Calculations on F4Fe (Cmmm) (+1.5% [100] uniaxial strain, lateral dimensions fixed) with PBEsol+DMFT (remark: not the ground state) yield a largest lasting magnetic moment of any d shell in the paramagnetic regime of 3.883 Bohr magnetons and a highest instantaneous on-site magnetic moment of the d electrons of 3.980 Bohr magnetons.
Calculations on MnZn2CoSe4 (P-42m) (-0.75% uniaxial strain along [001]) with PBEsol+DMFT yield a largest lasting magnetic moment of any d shell in the paramagnetic regime of 4.687 Bohr magnetons and a highest instantaneous on-site magnetic moment of the d electrons of 4.720 Bohr magnetons.
Calculations on CoGe4Mn2RuY2 (C222) with PBEsol+DMFT yield a largest lasting magnetic moment of any d shell in the paramagnetic regime of 2.867 Bohr magnetons and a highest instantaneous on-site magnetic moment of the d electrons of 3.176 Bohr magnetons.
With PBEsol+DMFT, we obtain for CuO3Se (P-1) (remark: not the ground state) a largest lasting magnetic moment of any d shell in the paramagnetic regime of 0.913 Bohr magnetons and a highest instantaneous on-site magnetic moment of the d electrons of 0.967 Bohr magnetons.
With PBEsol+DMFT, we obtain for Pd3Se4V (P-43m) a largest lasting magnetic moment of any d shell in the paramagnetic regime of 0.204 Bohr magnetons, a highest instantaneous on-site magnetic moment of the d electrons of 1.816 Bohr magnetons and a quasiparticle mass enhancement of 1.129.
Calculations on AlCuO2 (C2/m) with PBEsol+DMFT yield a largest lasting magnetic moment of any d shell in the paramagnetic regime of 0.000 Bohr magnetons and a highest instantaneous on-site magnetic moment of the d electrons of 0.363 Bohr magnetons.
With PBEsol+DMFT, we obtain for MoNi3 (Pmmn) a largest lasting magnetic moment of any d shell in the paramagnetic regime of 0.155 Bohr magnetons, a highest instantaneous on-site magnetic moment of the d electrons of 1.789 Bohr magnetons and a quasiparticle mass enhancement of 1.336.
With PBEsol+DMFT, we obtain for CHf3N3Nb (Amm2) a largest lasting magnetic moment of any d shell in the paramagnetic regime of 0.123 Bohr magnetons, a highest instantaneous on-site magnetic moment of the d electrons of 1.630 Bohr magnetons and a quasiparticle mass enhancement of 1.070.